DFT results

| Compound | Symmetry | Theory | ΔEf [eV per atom] |
|---|---|---|---|
| BaSnS3 | Pnma | GGA-PBE | -1.12 |
| Sr2CdTeO6 | P21/c | r²SCAN | -2.17 |
| Nb3Ir4Sn4 | P-43m | r²SCAN | -0.29 |
| BeTi2O4 | F-43m | GGA-PBE | -2.78 |